{"compound": "Mg2Cr2O7", "space_group": "C2/m", "system": "(110) face, 14.8 Å thick layer", "method": "HSEsol", "remark": "doubtful: the cells may be in different spin or electronic states, so their differences needn't come from the stated change", "valence band maximum below the vacuum level [eV]": 5.94}
{"compound": "YSiTe3", "system": "two-dimensional structure", "method": "LDA", "valence band maximum below the vacuum level [eV]": 5.91}
{"compound": "In2Se", "space_group": "P63/mmc", "system": "(0001) surface, 5.6 Å film", "method": "HSE06", "remark": "doubtful: this k-mesh is coarse for a metal", "valence band maximum below the vacuum level [eV]": 4.89}
{"compound": "holmium orthoarsenate (HoAsO4)", "space_group": "I41/amd", "system": "(110) face, 10.0 Å thick layer", "method": "PBEsol", "valence band maximum below the vacuum level [eV]": 6.72}
{"compound": "WSTe", "system": "two-dimensional structure", "method": "PBEsol", "valence band maximum below the vacuum level [eV]": 5.00}
{"compound": "KMnSbI6", "space_group": "P312", "system": "(11-20) face, 3.8 Å thick layer", "method": "PBEsol", "remark": "doubtful: a label or description may not fit the structure that was computed", "valence band maximum below the vacuum level [eV]": 5.75}
{"compound": "SrN6", "space_group": "Fddd", "system": "(010) face, 5.7 Å thick layer", "method": "HSE06", "valence band maximum below the vacuum level [eV]": 6.55}
{"compound": "GaBNP", "space_group": "P3m1", "system": "(11-20) face, 7.9 Å thick layer", "method": "PBEsol", "valence band maximum below the vacuum level [eV]": 5.29}
{"compound": "ZrSnSe4", "space_group": "P2/c", "system": "two-dimensional structure, 1-layer", "method": "r²SCAN+D3(BJ)", "valence band maximum below the vacuum level [eV]": 6.30}
{"compound": "MgZn2SSe2", "space_group": "I-4m2", "system": "(100) face, 6.0 Å thick layer", "method": "HSE06", "valence band maximum below the vacuum level [eV]": 6.43}
{"compound": "Pb3Sn2Se5", "system": "(010) film, about 9 Å thick ({100} on the underlying cubic axes)", "method": "HSE06", "valence band maximum below the vacuum level [eV]": 4.41}
{"compound": "NaBaHgBi", "space_group": "F-43m", "system": "(110) face, 5.7 Å thick layer", "method": "r2SCAN", "valence band maximum below the vacuum level [eV]": 3.26}